Calculated properties

Compound & Symmetry & Case & Theory & Remark & Result \\
\hline
aluminum nitride (AlN) & - & vacancy–Sc complex (VN–ScAl), charge-state-specific ground-state geometry & DFT-HSE06 & not checked against measurements & transition level ε(+1/0) measured from the VBM 3.63 eV; pressure coefficient of the (+1/0) charge transition level with respect to the valence band edge 1 meV/GPa; d[E_C − ε(+1/0)]/dP 43 meV/GPa \\
beta-Ga2O3 & C2/m & Si–Ca complex (SiGa–CaGa), charge +1, spin 1/2, on the Ga site with 4 O at a mean 1.84 Å and the Ga site with 6 O at a mean 2.00 Å, about C1 symmetry, nucleus: Ca with 6 O at 2.18 to 2.32 Å, part of the defect, 2.32 Å from the atom with the most spin & PBEsol on HSE06 geometries & the isotropic part lacks core polarization & a_iso for calcium-43 1.71 MHz; anisotropic ⁴³Ca hyperfine constant b (A∥ = a + 2b) -0.09 MHz \\
wurtzite GaN & P63mc & Ag on Ga's site, charge +1, spin 3/2, about C3v symmetry, nucleus: Ga with 4 N at 1.94 to 1.95 Å, 6.1 Å from the atom with the most spin, mean of 6 alike & r2SCAN on HSE06 geometries & the isotropic part lacks core polarization; in a test radical the isotropic part was over 25% off the all-electron value & gallium-69 contact hyperfine constant -3.07 MHz; b(⁶⁹Ga) (axial hf term, A∥ = a + 2b) 0.20 MHz \\
reaction Al(N(CH3)2)2(Me-amd)* → Al(N(CH3)2)2* + Me-amd* on Al-terminated Ni2Al3(10-11) & - & Me-amd: N,N'-dimethylacetamidinate & r2SCAN+rVV10//rev-vdW-DF2 & this method puts whole depositions too far uphill & Δ_rE for separately adsorbed species -0.49 eV \\
H-terminated Ge(111) (one H per top Ge) with 14.4 O per nm² adsorbed & - & 1.25 nm² supercell & r2SCAN+rVV10 & a rebuilt layer, which a real surface needn't reach & mean Bader charge on the unmodified surface, lifted Ge bonded to 4 added O 0.31 e; average Bader atomic charge after the modification, for lifted surface Ge bonded to 4 of the added O 2.49 e \\
monoclinic HfO2 & P21/c & Sr on Hf's site, charge -1, spin 1/2, about C1 symmetry, nucleus: Sr with 7 O at 2.28 to 2.48 Å, part of the defect, 2.38 Å from the atom with the most spin & DFT-HSE06 & this charge is never the stable one & electric quadrupole coupling constant of strontium-87 78.3 MHz; EFG asymmetry parameter η 0.83; net unpaired spin inside the atomic Voronoi polyhedron 0.018 electrons; s contribution to the site's PAW-sphere spin magnetisation 0.007 electrons; spin-up minus spin-down p occupation in the atom's PAW sphere 0.010 electrons; d-orbital spin population in the atom's PAW sphere 0.009 electrons \\
m-ZrO2 & - & Ge–Ge complex (GeZr–GeZr), charge -1, spin 1/2, about C1 symmetry, nucleus: Ge with 3 O at 1.83 to 1.87 Å, part of the defect and with the most spin & DD-PBE0 on HSE06 geometries & this charge is never the stable one; the isotropic part lacks core polarization & isotropic hyperfine coupling A_iso of the ⁷³Ge nucleus -1013 MHz; b(⁷³Ge) (hyperfine tensor with A∥ = a + 2b) -15.2 MHz \\
α-cristobalite SiO2(101) slab terminated with Cl at an areal density of 4.9 nm⁻² & - & etch step (*O)3SiCl + HF(g) + H2O(g) → (*O)2SiClF + *OH + H2O(g) (HF breaking the Si-O back bond, with H2O as the proton's relay), cell area 1.63 nm² & HSE06-D3(BJ)//r2SCAN+rVV10 & r2SCAN+rVV10 missed its lab check on barriers & forward barrier from the adsorbed state 1.01 eV; relative TS energy (separated reactants = 0) 0.30 eV \\
SiHCl3* → SiCl3* + H* step on Si-terminated t-MoSi2(112) at a C6H6 precoverage of 1.8 nm⁻² & - & supercell area of 1.65 nm² & r2SCAN+rVV10//rev-vdW-DF2 & the same calculation in rev-vdW-DF2 missed its lab check on clean surfaces' barriers; only an estimate, as no saddle converged; the clean surface's cell may differ in width & TS energy shift, covered minus clean surface, gas-referenced -0.20 eV \\
initially bare Au(100), after adsorbing 8.9 I per nm² & - & reaction 1/2 I2(g) → I(surface), 1.34 nm² cell & r2SCAN+rVV10 & this method missed its lab check; a rebuilt layer, which a real surface needn't reach & average reaction energy from zero to this coverage -0.99 eV; interval-averaged reaction energy (coverage from 5.9/nm² to the current coverage) -0.08 eV \\
In-Ga-Zn oxide (amorphous, 4:1:1 metal atomic ratio) & - & O atom (neighbours In at 2.06 Å (which has 5 O), Zn at 2.13 Å (5 O), In at 2.15 Å (6 O), In at 2.29 Å (7 O)), melt-quench model no. 7, without defects & LAK ΔSCF on r2SCAN geometries & not checked against measurements; a learned potential made the glass & O 1s core-level binding energy shift relative to the O average in the defect-free film -0.30 eV \\
gaseous TaCl3(NH2) & - & name: amidotrichlorotantalum & binary-encounter-Bethe (BEB) theory on G0W0 levels//ωB97X-D3(BJ) & not checked against measurements & 50 eV total electron ionisation (EI) cross-section 17.4 Å²; 70 eV total electron ionisation (EI) cross-section 18.1 Å²; 100 eV total electron ionisation (EI) cross-section 17.3 Å²; 200 eV total electron ionisation (EI) cross-section 13.5 Å²; 500 eV total electron ionisation (EI) cross-section 7.76 Å²; 1000 eV total electron ionisation (EI) cross-section 4.67 Å² \\
zinc oxide (ZnO) & - & Cu at the Zn position (CuZn), μ_tot(q = +1) = 2 μB, μ_tot(q = 0) = 1 μB & DFT-r2SCAN & - & generalized coordinate change ΔQ, charge states +1/0 1.36 amu^½ Å; maximum ionic displacement between the +1 and 0 charge states 0.11 Å \\
cubic calcium fluoride (CaF2) & Fm-3m & F–Y complex (F(i)–Y(Ca)), charge-state-specific ground-state geometry & DD-r2SCAN & not checked against measurements & transition level ε(+1/0) measured from the VBM 3.49 eV; pressure coefficient of the (+1/0) charge transition level with respect to the valence band edge -17 meV/GPa; d[E_C − ε(+1/0)]/dP 88 meV/GPa \\
In-Ga-Zn oxide (amorphous, 3:1:1 metal atomic ratio) & - & In atom (neighbours O at 2.13, 2.13, 2.16, 2.20 and 2.31 Å; H at 2.02 Å; nearest metal Ga at 3.02 Å; 2.02 Å from the defect) at an O vacancy holding one H (charge -1; as H on metal; the missing O was bonded to 4 In; nearest metals In at 2.2 Å, In at 2.3 Å, In at 2.5 Å, In at 2.6 Å and Ga at 3.5 Å) & HSE06 ΔSCF on r2SCAN geometries & not checked against measurements; a learned potential made the glass; it may ionize in a larger cell; metals trap two of the electrons, and in HSE06 such forms are almost never as stable as charge +1; without the cell's charged background, about 0.2 eV higher per unit of positive charge & In 3d core-level binding energy shift relative to the In average in the defect-free film 0.30 eV \\
Y-doped layered hexagonal AlN (8.33% of cation sites, layers held flat) & - & epitaxially strained to the (0001) plane of the wurtzite phase at -3% biaxial strain, single Al44Y4N48 SQS & r2SCAN+rVV10 & - & effective coordination number around Al 3.4; mean interatomic distance from Al to its bonded neighbors 1.809 Å; effective coordination number around Y 4.0; mean interatomic distance from Y to its bonded neighbors 2.196 Å; effective coordination number around N 3.2; mean interatomic distance from N to its bonded neighbors 1.811 Å \\
perovskite-phase SrZrO3 with 1 bismuth and 1 lithium co-substituted for strontium in every 8 formula units & - & lowest in energy of the configurations tested, no applied stress, space group Pm & r2SCAN+rVV10 & not checked against measurements; another form of the cell is lower in this method & calculated bandgap energy 4.2 eV \\
gallium arsenide (GaAs) & - & H–B complex (H(i)–B(Ga)), charge +1, Cs symmetry, local vibrational mode: the highest of 6, mainly a stretch of As-H & HSE06 at r2SCAN's lattice & the structure may be metastable in r2SCAN; rough, as the stretch pulls hard on its neighbours & harmonic vibrational frequency (64-site supercell, single k-point) 2085 1/cm \\
HfO2:Mg (Pca2₁, 6.25% cation-site substitution, 3.12% of O sites vacant for charge balance) & - & coherently strained (001) film, -2% biaxial, disorder represented by one Hf30Mg2O62 quasirandom cell, single ferroelectric domain, 1-axis long, 3-axis parallel to the fluorite-referenced polarization & r2SCAN+rVV10 & - & piezoelectric tensor component e33 at fixed internal coordinates 0.56 C m⁻²; e33, ionic part -0.68 C m⁻²; clamped-ion C33 475 GPa \\
Si & - & Cr–In complex (Cr(i)–In(Si)), charge +1, spin 2, about Cs symmetry, nucleus: Cr with 9 Si at 2.52 to 2.85 Å and 1 In at 2.61 Å, part of the defect and with the most spin & DFT-HSE06 & not checked against measurements & eQV_zz/h at the ⁵³Cr nucleus 14.8 MHz; EFG asymmetry parameter η 0.26 \\
Ru(10-10) bearing 6.5 terrace Cl per nm² & - & etch step *RuO3 + *Cl → RuO3Cl(g) (the Ru is an adatom, and takes Cl from the terrace), 0.92 nm² supercell & rev-vdW-DF2//r2SCAN+rVV10 & not checked against measurements; its electronic state is in doubt; r2SCAN+rVV10's magnetism here may be an artefact; the open-shell product is less sure & ΔE_r for forming the separated products 5.13 eV; product desorption energy 5.64 eV; E_des (from the most stable adsorbed form found) 5.89 eV \\
Pt2Al3 & P-3m1 & free-standing 0.85 nm thick (01-12) film, 12 atomic layers, 300 K, current along [2-1-10] & PBEsol on rescaled r2SCAN geometries & not checked against measurements & ballistic conductance per unit width 6.08 G₀/nm; conductance per unit cross-section in the ballistic limit 0.558 ×10¹⁵ S/m²; ballistic conductance per unit area relative to bulk 1.15; relative conductivity σ/σ_bulk (constant-τ approximation, same τ for both) 0.752 \\
gaseous Ir(PF3)4 & - & name: tetrakis(trifluorophosphine)iridium & G0W0@ωB97X-D3(BJ)//ωB97X-D3(BJ) & not checked against measurements & BE of occupied level 1 (levels counted from the highest, degeneracies grouped) 7.9 eV; BE of occupied level 2 (levels counted from the highest, degeneracies grouped) 9.5 eV; BE of occupied level 3 (levels counted from the highest, degeneracies grouped) 9.8 eV; BE of occupied level 4 (levels counted from the highest, degeneracies grouped) 10.1 eV; BE of occupied level 5 (levels counted from the highest, degeneracies grouped) 10.4 eV; BE of occupied level 6 (levels counted from the highest, degeneracies grouped) 11.8 eV \\
amorphous In-Zn-O with In:Zn = 5:1 & - & O atom (bonded to 3 In and 1 Zn; 3.78 Å from the defect) at an O vacancy (charge 0; the missing O was bonded to 2 In and 1 Zn; nearest metals In at 1.2 Å, In at 2.1 Å, Zn at 2.2 Å, Zn at 3.1 Å and In at 3.4 Å) & DFT-r2SCAN & such values missed their lab check; a learned potential made the glass; the sign means little, as η is near 1 & electric quadrupole coupling constant C_Q of the O-17 nucleus -2.97 MHz; EFG asymmetry parameter η 0.93 \\
the reaction Pt(CH3)3(Cp)* + O* → Pt(cyclo[CCHCHCHCH])(CH3)3* + OH* on Pt(111) & - & - & harmonic transition-state theory on RPBE//rev-vdW-DF2 & - & log10 of the forward rate constant in s⁻¹ at 200 °C, per site at unit coverages 7.3; log10 of the forward rate constant in s⁻¹ at 300 °C, per site at unit coverages 8.4; log10 of the forward rate constant in s⁻¹ at 400 °C, per site at unit coverages 9.1 \\
clean Cu(111) & - & surface Cu atom (bonded to H and 9 Cu; 0.1 Å above the adsorbate-free surface's top heavy atom; one of 3 alike) beside the adsorbed product of the step H2O → OH* + H* (H2O dissociates at a bond to H), 1.14 nm⁻² coverage & r2SCAN+rVV10 & the product may have lower forms & copper–hydrogen bond length 1.74 Å; shortest Cu-Cu bond distance 2.47 Å; longest Cu-Cu bond distance 2.57 Å \\
cubic intermetallic NiAl & Pm-3m & vacancy-mediated migration of Y, begun from Y on an Ni site and an Ni vacancy, lowest pair configuration with Y relocated to an Al site & PBEsol on r2SCAN geometries & the same calculation in r2SCAN missed its lab check; may not be converged with the cell's size; an upper bound & activation energy for diffusion with a frozen-in vacancy concentration 2.14 eV \\
InN(0001)-(2×2):H with N adatoms & - & reaction GeH4(g) + H* → GeH3* + H2(g) (exchange with a surface group; the molecule's H atom bonds to the surface group's H atom, and the rest of the molecule stays on the surface) at a surface N adatom, 1.30 nm² supercell & r2SCAN+rVV10 & not checked against measurements & adsorption energy before reaction, E(adsorbed) − E(separated) -0.34 eV; reaction energy from separated reactants to separated products 0.02 eV; E(adsorbed products) − E(separated reactants), before desorption -0.07 eV; desorption energy of the gaseous product 0.09 eV \\
reaction Ir(EtCp)(cod)* → Ir(cyclo[C(CH2CH2)CHCHCHCH])(cod)* + H* on Ir(100) & - & cod: 1,5-cyclooctadiene & harmonic transition-state theory on optB88-vdW//rev-vdW-DF2 & the same calculation in rev-vdW-DF2 missed its lab check on barriers; an adsorbate's ring lies on the surface, and has nearly left its metal & 300 °C reverse rate constant per site at unit coverages, log10(k/s⁻¹) -19.4 \\
H at an interstitial site in amorphous In-Ga-Mg oxide (In:Ga:Mg = 1:1:1 at. ratio) & - & realization no. 2 of the 154-atom cell & HSE06 (relaxed in HSE06) + transition-state theory with r2SCAN prefactors & a learned potential made the glass; the activation energy is too high, to judge by measurements on In-Ga-Zn oxides & Arrhenius E_a of defect diffusivity D, charge +1, 100–400 °C 0.91 eV; log10 of the pre-exponential factor of the diffusion coefficient in cm²/s, q = +1, from 100 to 400 °C -2.8 \\
3C-SiC & F-43m & vacancy–P complex (VSi–PSi), 3C polytype, charge -1, spin 1, about Cs symmetry, nucleus: Si with 4 C at 1.82 to 1.91 Å, 1.82 Å from the atom with the most spin, mean of 2 alike & DFT-HSE06 & the isotropic part lacks core polarization & isotropic ²⁹Si hyperfine parameter A_iso 13.2 MHz; A_dip(²⁹Si) (A∥ = A_iso + 2A_dip) 0.13 MHz \\
OH⁻ attack on the Si-C bond of SiF3-CH=CH2 in water, a cluster model of pristine or plasma-treated low-k dielectric & - & 3 additional explicit water molecules, 1 M etchant, associative mechanism & r2SCAN-D4/SMD//B3LYP-D4 & this method missed its lab check; no saddle was found, so a constrained structure stands in for it; in ωB97M-V/SMD it lies below a neighboring minimum, so is no barrier from that side & ΔG at 25 °C from the separated reactants to the first transition state (Si–O bond formation with hydrogen transfer) 30.5 kJ/mol \\